First-principles data

Compound & System & Functional & Remark & Result \\
\hline
the reaction Pt(CH3)2(CO)2* → Pt(CH3)2(CO)* + CO* on Si-terminated PtSi(011) (axes b < a < c) precovered with 2.5 H per nm² & 1.58 nm² cell & harmonic transition-state theory on RPBE//rev-vdW-DF2 & only an estimate, as no saddle converged; may be too fast, as any rise to the separated fragments isn't counted & decadic logarithm of the reactive sticking coefficient at 300 °C in the absence of blocking by the layer -8.2 \\
the reaction Ir(MeCp)(cod)* → Ir(cyclo[C(CH2)CHCHCHCH])(cod)* + H* on Ir(211) precovered with 1.1 (MeCp) per nm² & 1.82 nm² cell, cod: 1,5-cyclooctadiene & harmonic transition-state theory on RPBE//rev-vdW-DF2 & may be too fast, as any rise to the separated fragments isn't counted & decadic logarithm of the reactive sticking coefficient at 300 °C in the absence of blocking by the layer -9.5 \\
HCOOH(ads) → COOH(ads) + H(ads) on Ru(10-15) at an O precoverage of 8.9 nm⁻² & surface cell area 1.35 nm² & harmonic transition-state theory on r²SCAN+rVV10//rev-vdW-DF2 & the same calculation in rev-vdW-DF2 missed its lab check on clean surfaces' barriers; the layer rearranges into a higher form than its reference, and a lower one may exist; the search may have missed a lower arrangement of the layer; any barrier to entering the layer is left out & decadic logarithm of the reactive sticking coefficient at 300 °C in the absence of blocking by the layer -3.3 \\
the reaction AlI3* → AlI2* + I* on Al/Ir-terminated IrAl(110) precovered with 3.9 Al per nm² & 1.02 nm² cell & harmonic transition-state theory on optB88-vdW//rev-vdW-DF2 & the same calculation in rev-vdW-DF2 missed its lab check on clean surfaces' barriers; may be too fast, as any rise to the separated fragments isn't counted & log10 of the probability of reaction per surface impingement from the gas at 300 °C 0.0 \\
reaction Co(acac)2* → Co(CH3C(O)CHC(CH2)O)(acac)* + H* on Co/Si-terminated CoSi(100) precovered with 14.1 Si per nm² & 1.56 nm² cell, acac: acetylacetonate & harmonic transition-state theory on optB88-vdW//rev-vdW-DF2 & the same calculation in rev-vdW-DF2 missed its lab check on clean surfaces' barriers; the surface itself rearranges; may be too fast, as any rise to the separated fragments isn't counted & log10 of the probability of reaction per surface impingement from the gas at 300 °C 0.0 \\
decomposition of surface-bound HCOOH to surface-bound COOH and H on Mo(110) with 4.5 coadsorbed N(CH$_{3}$)$_{2}$ per nm² & surface cell area 1.12 nm² & harmonic transition-state theory on optB88-vdW//rev-vdW-DF2 & the same calculation in rev-vdW-DF2 missed its lab check on clean surfaces' barriers; the layer rearranges into a higher form than its reference, and a lower one may exist; any barrier to entering the layer is left out & decadic logarithm of the reactive sticking coefficient at 300 °C in the absence of blocking by the layer 0.0 \\
reaction Co(iPr-amd)2* → Co(iPr-amd)* + iPr-amd* on Si-terminated CoSi2(111) precovered with 5.4 Cl per nm² & 1.49 nm² cell, iPr-amd: N,N'-diisopropylacetamidinate & harmonic transition-state theory on r²SCAN+rVV10//rev-vdW-DF2 & the same calculation in rev-vdW-DF2 missed its lab check on clean surfaces' barriers; a lower path may have been missed; may be too fast, as any rise to the separated fragments isn't counted; may be bound too weakly, as this method favours another spin & decadic logarithm of the reactive sticking coefficient at 300 °C in the absence of blocking by the layer -17.3 \\
*Al(CH$_{3}$)$_{2}$Cl decomposition to *Al(CH$_{3}$)Cl + *CH$_{3}$ over the Al-terminated (110) facet of Al$_{3}$Ti already covered by 6.4 I adatoms per nm² & surface cell area 1.4 nm² & harmonic transition-state theory on optB88-vdW//rev-vdW-DF2 & the same calculation in rev-vdW-DF2 missed its lab check on clean surfaces' barriers; the layer has a lower arrangement that the search missed; the barrier may be too high, as the path starts above the reactants' lowest state; the surface itself rearranges; counts from the reactant's rearranged layer; the top may be too high, as its layer is in a higher form than the reactant's; DFT didn't follow the whole path; may be too fast, as any rise to the separated fragments isn't counted & decadic logarithm of the reactive sticking coefficient at 300 °C in the absence of blocking by the layer -19.8 \\